Computed values

When the reaction TiCpCl3* → TiCpCl2* + Cl* on Si/Ti-terminated Ti5Si3(0001) is calculated with harmonic transition-state theory on RPBE//rev-vdW-DF2 (remark: the program warned about an electronic state; an adsorbate's ring lies on the surface, and has nearly left its metal; the path may rise further; it probably has a faster way to split; only an estimate, as no saddle converged), the log10 of the reverse rate constant in s⁻¹ at 300 °C, per site at unit coverages is -3.7.